Simulation summary

formula & symmetry & case & functional & remark & result \\
\hline
GaAl2C & P6_3/mmc, no. 194 & Si dopant on a Ga site, x_Si = 12.5% & vdW-DF3-opt1 & - & density of states within about 0.4 eV of the Fermi level 0.235 states/eV per atom \\
tetragonal GeP & I4mm, no. 107 & neutral P-on-Ge antisite, supercell size: 32 atoms & HSE & - & density of states within about 0.4 eV of the Fermi level 0.201 states/eV per atom \\
Y5Sc4In4 & P-1, no. 2 & Zr dopant on a Sc site, 1/8 substitution & GGA-PBEsol & - & density of states within about 0.4 eV of the Fermi level 1.086 states/eV per atom \\
La2Ru2CGe2 & C2/m, no. 12 & B dopant on a C site, 1/4 substitution & HSE & - & density of states within about 0.4 eV of the Fermi level 0.341 states/eV per atom \\
Pt2Au2Cu3 & P-1, no. 2 & neutral Cu-on-Au antisite, supercell size: 28 atoms & HSE & - & density of states within about 0.4 eV of the Fermi level 0.282 states/eV per atom \\
La3ScO & Pm-3m, no. 221 & neutral La-site vacancy, supercell size: 35 atoms & GGA-PBEsol & - & density of states within about 0.4 eV of the Fermi level 1.064 states/eV per atom \\
Ti3Mo2Al & P4/mmm & neutral Al-on-Mo antisite, 24-atom cell & r²SCAN & - & density of states within about 0.4 eV of the Fermi level 0.874 states/eV per atom \\
ordered HfTa0.5Nb0.5Ge & Immm, no. 71 & Zr dopant on a Hf site, 1/10 substitution & r²SCAN & - & density of states within about 0.4 eV of the Fermi level 0.443 states/eV per atom \\
Ba2IrPt3Ge4 & P-4m2 & - & optB88-vdW & - & density of states within about 0.4 eV of the Fermi level 0.555 states/eV per atom \\
Zr4AuAs & P4/mcc, no. 124 & - & GGA-PBEsol & - & density of states within about 0.4 eV of the Fermi level 0.797 states/eV per atom; shear modulus (Hill average) 60.32 GPa; Young's modulus (Hill average) 156.9 GPa; elastic constant C11 204.1 GPa; elastic constant C12 98.40 GPa; elastic constant C13 98.96 GPa \\
B2 FeSi & - & Pt dopant on a Fe site, 1/16 substitution & r²SCAN & - & density of states within about 0.4 eV of the Fermi level 0.385 states/eV per atom; spin polarisation near the Fermi level 19.79 %; net spin moment of the cell 1.531 μB; largest spin moment on one atom 1.209 μB \\
AlSb & P6_3/mmc, no. 194 & - & OFR2 & - & density of states within about 0.4 eV of the Fermi level 0.375 states/eV per atom \\
Sr5InAl8 & R-3m & - & optB86b-vdW & - & density of states within about 0.4 eV of the Fermi level 0.465 states/eV per atom \\
Ca3Mg2Ga4 & C2/m, no. 12 & neutral H interstitial, supercell size: 27 atoms & vdW-DF-cx & - & density of states within about 0.4 eV of the Fermi level 0.432 states/eV per atom \\
Ti4C3Bi & P6_3/mmc, no. 194 & N dopant on a C site (site 1 of 2), x_N = 16.7% & GGA-PBEsol & - & density of states within about 0.4 eV of the Fermi level 0.499 states/eV per atom \\
Ti5Pt3 & Cmmm, no. 65 & - & r²SCAN & - & density of states within about 0.4 eV of the Fermi level 1.151 states/eV per atom \\
ZrWCoSi2 & I-4m2, no. 119 & neutral Si-on-W antisite, supercell size: 25 atoms & HSEsol & - & density of states within about 0.4 eV of the Fermi level 0.353 states/eV per atom; spin polarisation near the Fermi level -8.18 %; net spin moment of the cell 10.83 μB; largest spin moment on one atom 2.231 μB \\
Hf2Cr3Si & P6_3/mmc, no. 194 & Ge dopant on a Si site, x_Ge = 25% & r²SCAN & - & density of states within about 0.4 eV of the Fermi level 0.875 states/eV per atom \\
Ba2CaPt7B2 & C2/m, no. 12 & neutral Pt self-interstitial, supercell size: 36 atoms & GGA-PBEsol & - & density of states within about 0.4 eV of the Fermi level 0.283 states/eV per atom \\
Ba2Mg3Al & R-3m, no. 166 & neutral Mg self-interstitial, supercell size: 24 atoms & HSE03 & - & density of states within about 0.4 eV of the Fermi level 0.618 states/eV per atom \\
D024 ZrPt3 & - & Ta dopant on a Zr site (site 2 of 2), 1/8 substitution & r²SCAN & - & density of states within about 0.4 eV of the Fermi level 0.236 states/eV per atom \\
SrIrZnO5 & C2/c, no. 15 & neutral Ir-on-Zn antisite, supercell size: 32 atoms & r2SCAN+D3(BJ) & doubtful & density of states within about 0.4 eV of the Fermi level 0.325 states/eV per atom; spin polarisation near the Fermi level -39.70 %; net spin moment of the cell 6.991 μB; largest spin moment on one atom 0.977 μB \\
ZrSi2-type HfSi2 & - & Ga dopant on a Si site (next to 6 Hf and 2 Si), x_Ga = 12.5% & PBEsol+SOC & - & density of states within about 0.4 eV of the Fermi level 0.182 states/eV per atom \\
Ti2NbSn & Ama2, no. 40 & neutral Ti-site vacancy (site 1 of 2), supercell size: 32 atoms & GGA-PBEsol & - & density of states within about 0.4 eV of the Fermi level 1.276 states/eV per atom \\